First-principles data

[r²SCAN] Cu2Ga2GeO6 (C2/m, monoclinic), under 9 GPa pressure: softest optical mode frequency at q = 0 (negative if unstable) = 84.64 cm-1
[MACE-MPA-0 (machine-learned potential)] Ga2In2AsSb3 (R3m, rhombohedral): softest optical mode frequency at q = 0 (negative if unstable) = 31.61 cm-1
[GGA-PBEsol] MnCo4Ga3 (R-3m): softest optical mode frequency at q = 0 (negative if unstable) = 131.3 cm-1
[r²SCAN] ScCo2Sn (Fm-3m), at 15 GPa: softest optical mode frequency at q = 0 (negative if unstable) = 223.0 cm-1